Calculated properties

crystal & method & remark & E$_{ads}$ (vs. isolated atom, negative = bound) [eV] \\
\hline
lone cobalt adatom on a pseudomorphic Ir monolayer film on Rh(111) & RPBE & the same calculation in r2SCAN+rVV10 missed its lab check on metal adatoms; the added element's arrangement is assumed & -3.493 \\